[r2SCAN] non-crystalline In-Zn oxide of metal composition In:Zn = 1:2, 13 non-hydroxyl O atoms (those within 4 Å of the defect) at interstitial H (charge +1; as a hydroxyl; nearest metals Zn at 2.4 Å, Zn at 2.5 Å, In at 2.7 Å, In at 2.7 Å and Zn at 3.0 Å) (remark: not checked against measurements; a learned potential made the glass; without the cell's charged background, about 0.2 eV higher per unit of positive charge): mean O 1s ΔBE (initial state, same atoms, defective minus defect-free) = 0.04 eV
[HSE06] H interstitial near the amorphous ZrO2/amorphous Al2O3 interface, depth of 1.6 Å in amorphous ZrO2 from interface 2, 1 O neighbor(s) in charge state +1, 2 Zr neighbor(s) in charge state -1 (remark: one site in one model; its depth differs with its charge): net magnetic moment (spin only) in charge state +1 = 0.00 μB, length of the shortest bond formed by the H atom, with O, charge state +1 = 0.965 angstrom, IAO charge of the H atom, charge state +1 = 0.38 e
[DD-RSH-CAM] ordered Mg0.25Zn0.75Se in P-43m, Co(i), alloy with an ordered atomic arrangement: closest cobalt–selenium distance, charge state +2 = 2.49 angstrom, closest cobalt–zinc distance, charge state +1 = 2.63 angstrom
[r2SCAN+rVV10 with HSE06 band edges + a hydrogenic model with r2SCAN's band mass] galena (PbS) in Fm-3m, Ta on Pb's site, in the growth that favours it most, with chemical potentials relative to the elements of -1.4 eV for Ta and 0 eV for Pb (remark: not checked against measurements): formation energy (charge +2, Fermi level at VBM) = 0.22 eV, formation energy (charge +1, Fermi level at VBM) = 1.02 eV, formation energy (charge 0, Fermi level at VBM) = 1.82 eV
[ωB97M-V//ωB97X-D3(BJ)] reactant complex of the gas-phase ligand exchange InF3 + Si(CH3)3(N(CH3)2) → In(N(CH3)2)F2 + SiF(CH3)3, spin-zero state (remark: not checked against measurements): H_rel (298 K, separated reactants as zero) = -165.5 kJ mol⁻¹
[r2SCAN+rVV10] GeCl4 on clean monoclinic HfO2(-111), intact molecule, surface coverage 0.76 nm^-2 (remark: not checked against measurements; at best metastable, as a reacted form is lower in r2SCAN+rVV10): ΔE_ads (negative means binding) = -1.83 eV
[DD-PBE0 on HSE06 geometries] hexagonal GaN, Os(Ga), charge 0, spin 1/2, about Cs symmetry, nucleus: Ga with 4 N at 1.95 to 1.96 Å, 3.19 Å from the atom with the most spin, mean of 2 alike (remark: the isotropic part lacks core polarization): gallium-69 contact hyperfine constant = 9.75 MHz, anisotropic part (A∥ − a_iso)/2 of the ⁶⁹Ga hyperfine interaction = -0.56 MHz
[r2SCAN + transition-state theory with a kT/h prefactor] N dangling bond bonded to three Ga, close to the interface of Si3N4 on polar Al0.25Ga0.75N faces, 0.9 Å into the Al0.25Ga0.75N from interface 2, the N face, (000-1), of Al0.25Ga0.75N against Si3N4, total charge 0, reaction: N-H → bare N + H on a nearby anion (remark: one path at one site in one model; not checked against measurements): log10 of the zero-point-energy-corrected forward reaction frequency in Hz (s⁻¹) at 125 °C = 9.5, log10 of the zero-point-energy-corrected forward reaction frequency in Hz (s⁻¹) at 400 °C = 11.1, log10 of the ZPE-corrected reverse rate constant in s⁻¹ at 125 °C = 10.7, log10 of the ZPE-corrected reverse rate constant in s⁻¹ at 400 °C = 11.8